Computed values

According to HSE06 ΔSCF on r²SCAN+rVV10 geometries, a Cl atom (in AlClHO; bonded to Al) of the adsorbed product of the step O-AlMeCl* + H2O → O-AlCl(OH)* + CH4 (earlier: AlMe2Cl monomer binds at O-H and loses Me as CH4) on hydroxyl-covered monoclinic HfO2(-111) with OH densities of 2.3 nm⁻² (terminal) and 2.3 nm⁻² (bridging) (θ = 0.76 nm⁻²) (remark: not checked against measurements; the product may have lower forms) has a core-level Cl 2p3/2 binding-energy shift (relative to Cl bonded to Al in gaseous AlMe2Cl) of -0.85 eV. At the HSE06 ΔSCF on r²SCAN+rVV10 geometries level, a Cl atom (bonded to Al of the surface) of reacted SiH2Cl2 (split into ClH2Si (on Al and F) and Cl (on Al)) on AlN(0001) with 3/4 ML of F (1 ML = one per top-layer Al atom) (θ = 1.00 nm⁻²) (remark: not checked against measurements; the slab has an unscreened polarization field; other products may be lower) shows a core-level Cl 2p3/2 binding-energy shift (relative to Cl bonded to Si in gaseous SiH2Cl2) of -2.12 eV.